With PBEsol, we obtain for Lu4SiGe3O14 (space group R-3m) a static εr of 19.7.